| crystal | symmetry | case | method | result |
|---|---|---|---|---|
| Ti3AlC2 MAX phase | - | uniaxially strained by +2% along [11-20] | PET-MAD-S 1.6 (machine-learned potential) | E_strained − E_unstrained 4.499 meV per atom; applied uniaxial stress (σ > 0 for tension) 5.659 GPa |
| trigonal InGaAl4N6 | P3m1 | (0001)-plane biaxial strain: +0.75% | PET-OMat-S (machine-learned potential) | E_strained − E_unstrained 1.565 meV per atom; half-trace of the in-plane stress tensor (compression negative) 2.820 GPa |
| tetragonal Ni2AsBr | P-4m2 | uniaxially strained by +1.2% along [100] | WC | E_strained − E_unstrained 0.478 meV per atom; applied uniaxial stress (σ > 0 for tension) 0.795 GPa |
| orthorhombic NaLiCu2Se2 | Immm | (001)-plane biaxial strain: +1% | PET-OMat-S+D3(BJ) (machine-learned potential) | E_strained − E_unstrained 0.486 meV per atom; half-trace of the in-plane stress tensor (compression negative) 0.333 GPa |